Crystal  Space group  System  Method  Remark  Result
AgO2Sr  #123  -  HSEsol+SOC  -  DOS near EF (about ±0.2 eV) 0.127 states/eV per atom
SrZn2AgGa  I4mm  -  r2SCAN+SOC  -  DOS near EF (about ±0.2 eV) 0.452 states/eV per atom
MgO8P2Sn  #12  under biaxial strain of -0.5% in the (100) plane  r2SCAN  -  maximum distance from Mg to its first-shell neighbors 2.194 angstrom; out-of-plane strain normal to (100) 0.316 %
Ba6CoGe3Ni2  #8  -  HSE06  -  DOS near EF (about ±0.4 eV) 0.471 states/eV per atom; spin polarisation near the Fermi level 3.26 %
AsB3PSb  #8  -  RPA@r2SCAN  -  B3As2Sb–B3P2Sb mixing energy (Imm2 endmembers as reference) 3.601 meV atom⁻¹
ordered Hf0.5Zr0.5S1.25Te0.75  #6  -  r2SCAN+D3(BJ)-ATM  -  ΔHf -1.54 eV atom⁻¹
AlCd2  #65  -  r2SCAN  -  density 6.892 g/cm3; nearest-neighbor distance averaged over all atoms 2.998 angstrom; cell parameter a 4.291 angstrom; b 12.97 angstrom; length of lattice vector c 4.360 angstrom; Cd-site bond length averaged over the 12 nearest neighbours 3.064 angstrom
CoPPd  #129  -  LDA  -  DOS near EF (about ±0.2 eV) 0.234 states/eV per atom
B2Al2P3As  P3m1  -  PET-OMat-S (machine-learned potential)  -  cell volume per atom 16.8 Å3/atom
CrCoGe  P63/mmc  -  WC  -  DOS near EF (about ±0.2 eV) 0.973 states/eV per atom; spin polarisation near the Fermi level -3.58 %; maximum local spin moment 2.100 μB
B4Ni  #166  (0001)-plane biaxial strain: +2%, cell clamped out of plane  PBEsol  -  wavenumber of the lowest-lying optical phonon at the Brillouin zone centre (negative if imaginary) 272.9 cm-1
cubic CdO2  -  -  PBEsol  -  wavenumber of the lowest-lying optical phonon at the Brillouin zone centre (negative if imaginary) 79.95 cm-1; average lattice thermal conductivity at 300 K 8.674 W/(m K); average κL at 300 K (isotopically pure) 8.822 W/(m K)
AlInMg2Sr  #107  -  PET-OMAD-S (machine-learned potential)  -  ΔHf -0.22 eV atom⁻¹
AuSn2  Pnnm  +3% biaxial strain in the (010) plane  r2SCAN  without LO-TO splitting  top zone-centre optical mode 157 cm-1
BeCd3Te4  #38  -  r2SCAN  -  cell volume per atom 31.8 Å3/atom
ordered K0.5Na0.5NbO3  #160  -  r2SCAN+D3(BJ)-ATM  doubtful: the cell and its end members may not have kept one structure  KNbO3–NaNbO3 mixing energy (R3m endmembers as reference) 3.016 meV atom⁻¹
ordered SrS0.25Se0.75  #123  -  r2SCAN  doubtful  electron effective mass 0.40 m₀
Mo3Se2SnTe6  #156  -  LDA  -  cell volume per atom 24.1 Å3/atom
ordered Cd0.6Zn0.4Se0.4Te0.6  #44  under biaxial strain of -2% in the (010) plane  Stillinger-Weber (force field)  -  cell volume per atom 28.4 Å3/atom
H4In3S4Tl  #1  -  LDA  doubtful: it includes the strain energy of another functional's geometry  ΔHf -0.32 eV atom⁻¹
AlNTi2  #166  -  MS-B86bl  -  cell volume per atom 13.4 Å3/atom
CsMg4P3  #123  -  MACE-MPA-0 (machine-learned potential)  -  C44 15.30 GPa; polycrystalline Poisson's ratio ν (Hill average) 0.188; longitudinal sound speed in the polycrystalline material 4.556 km/s; transverse wave speed cT in a polycrystalline solid 2.823 km/s; θD from the mean sound velocity 316.4 K
BaNiSn3  #107  -  PBEsol  -  cell volume per atom 24.8 Å3/atom
Al2CuMo  #47  -  r2SCAN+SOC  -  ΔHf -0.14 eV atom⁻¹
AgScSe4Si  #82  -  r2SCAN  -  ΔHf -0.86 eV atom⁻¹
InNTi3  #47  at the lattice parameters of Zr3InN  SCAN  -  computed bandgap energy 0.00 eV
S4VY  #2  -  r2SCAN+D3(BJ)  -  wavenumber of the lowest-lying optical phonon at the Brillouin zone centre (negative if imaginary) 80.63 cm-1
SrThBr6  R-3  +2% biaxial strain in the (0001) plane  PBEsol  -  wavenumber of the lowest-lying optical phonon at the Brillouin zone centre (negative if imaginary) 33.18 cm-1; one-third of the trace of the high-frequency dielectric tensor 3.392; long-wavelength refractive index n∞ averaged over polarisation directions 1.842; extraordinary minus ordinary refractive index 0.012
AuBa  #166  at the lattice parameters of BaIr  r2SCAN  without LO-TO splitting  top zone-centre optical mode 123 cm-1
Hg3NCl3  Pm  -  HSE06  without LO-TO splitting  top zone-centre optical mode 558 cm-1
ordered KNa0.5Li0.5Te  #115  -  PET-OMat-S (machine-learned potential)  -  shear modulus (VRH average) 10.19 GPa; Hill Young's modulus EH 25.70 GPa; C11 33.20 GPa; C12 8.09 GPa; C13 12.59 GPa; C33 28.41 GPa
ordered LaPdZn0.5Hg0.5Ga2  #21  -  r2SCAN  doubtful: the cell and its end members may not have kept one structure  LaPdZnGa2–LaPdHgGa2 mixing energy (I-4m2 endmembers as reference) -4.702 meV atom⁻¹